Task: estimate the SCAN result for TiSi2O6 (space group C222) (remark: doubtful: it includes the strain energy of another functional's geometry).
Answer: E_f -3.1 eV/atom

Task: estimate the PET-MAD-S 1.6 (machine-learned potential) result for ZrNbN2 (space group P-3m1).
Answer: E_f -1.5 eV/atom

Task: estimate the DFT-PBEsol result for Mn6GaSnC2 (space group P4/mmm).
Answer: E_f -0.1 eV/atom

Q: What does DFT-PBE give for In10GaSn (space group C2)?
A: The E_f is 0.0 eV/atom.

Task: estimate the DFT-PBE result for HfGeSi2O8 (space group I-4m2) (remark: doubtful: it includes the strain energy of another functional's geometry).
Answer: E_f -2.4 eV/atom

Task: estimate the DFT-PBE result for BaCaTi2O6 (space group P4/mmm).
Answer: E_f -3.2 eV/atom

Q: What does MACE-MPA-0 (machine-learned potential) give for NaTl-type NaIn?
A: The E_f is -0.1 eV/atom.

Task: estimate the vdW-DF result for Au5AgSn6 (space group P-3m1).
Answer: E_f 0.0 eV/atom

Q: What does AM05 give for CoAgSn2 (space group Pmn2_1) (remark: doubtful: it includes the strain energy of another functional's geometry)?
A: The E_f is 0.1 eV/atom.

Task: estimate the DFT-PBE result for Tb2MnSb2 (space group Cmcm).
Answer: E_f -0.7 eV/atom

Task: estimate the PET-MAD-S 1.6+D3(BJ) (machine-learned potential) result for cubic CsPbF3 (space group Pm-3m).
Answer: E_f -2.7 eV/atom

Q: What does PET-MAD-S 1.6 (machine-learned potential) give for PbCdGeSe4 (space group I-4)?
A: The E_f is -0.5 eV/atom.

Q: What does DFT-PBE give for Ni6AlSn6 (space group P6/mmm)?
A: The E_f is -0.1 eV/atom.

Q: What does DFT-PBE give for Y2Ni3PCl (space group R3m)?
A: The E_f is -0.6 eV/atom.

Q: What does DFT (LDA) give for CaTiO2S (space group P4/mmm)?
A: The E_f is -2.7 eV/atom.

Q: What does MACE-MPA-0 (machine-learned potential) give for InAlSe3 (space group R32)?
A: The E_f is -0.6 eV/atom.